Simulation summary

WMnRuGa in F-43m by r2SCAN → formation enthalpy -0.08 eV/atom
CsRb$_{2}$Mg$_{2}$Cl$_{7}$ in I4/mmm by r2SCAN+rVV10 → calculated bandgap energy 5.45 eV
Ag$_{3}$TaF$_{8}$ in C2/c by r2SCAN → electron density-of-states effective mass 0.59 m0, electron effective density of states (Nc) at 300 K 1.1e+19 cm⁻³, energy difference between the first and second conduction bands 0.79 eV, hole effective mass m$_{p}$* 11 m0, DOS effective mass m*$_{DOS}$ (holes) 10 m0, N$_{V}$ (300 K) 8.4e+20 cm⁻³
Zr$_{12}$InAl$_{3}$ in P4/mmm by r2SCAN → single-crystal elastic constant C11 151 GPa, single-crystal elastic constant C12 77.0 GPa, single-crystal elastic constant C13 76.9 GPa, single-crystal elastic constant C33 150 GPa, single-crystal elastic constant C44 77.4 GPa, single-crystal elastic constant C66 78.6 GPa
Mg$_{3}$NiAl$_{3}$Si$_{2}$ in P-62m by r2SCAN → formation enthalpy -0.23 eV/atom
Zr3N2 in R-3m by r2SCAN → volume 14.6 Å³/atom
Ra$_{2}$InO$_{3}$Br in P4/nmm by r2SCAN → formation enthalpy -2.39 eV/atom
Heusler Co2FeSn in Fm-3m by r2SCAN → density of states at the Fermi level with spin-orbit coupling 0.15 per eV per atom
Ba$_{5}$In$_{5}$Si in P-6m2 by r2SCAN → single-crystal elastic constant C11 45.5 GPa, single-crystal elastic constant C12 22.2 GPa, single-crystal elastic constant C13 18.2 GPa, single-crystal elastic constant C33 65.4 GPa, single-crystal elastic constant C44 12.4 GPa
NaLiSi2O5·2H2O in C2/c by r2SCAN shifted to the HSE06 gap → threshold energy for direct absorption of 1 per micrometer 7.29 eV, calculated offset of the absorption onset above the band gap 0.39 eV, threshold energy for direct absorption of 10 per micrometer 8.54 eV, absorption coefficient at 589 nm from direct transitions 0.00 per μm, ideal solar cell efficiency η (thickness L = 0.5 μm, direct absorption) 0.0 %
KCr(C$_{2}$O$_{4}$)$_{2}$·2H$_{2}$O in C2/m by r2SCAN+U → single-crystal elastic constant C44 12.1 GPa, single-crystal elastic constant C55 14.5 GPa, single-crystal elastic constant C66 10.7 GPa, single-crystal elastic constant C15 -5.9 GPa, single-crystal elastic constant C25 3.4 GPa, single-crystal elastic constant C35 -16.2 GPa
rhombohedral AgBi2US6 in R3 by r2SCAN+rVV10 shifted to the HSE06 gap → refractive index in the long-wavelength limit 2.99, optical permittivity ε$_{opt}$ 8.92, n at 589 nm 3.40, birefringence Δn at long wavelengths 0.075, 589 nm birefringence 0.101, threshold energy for direct absorption of 1 per micrometer 2.47 eV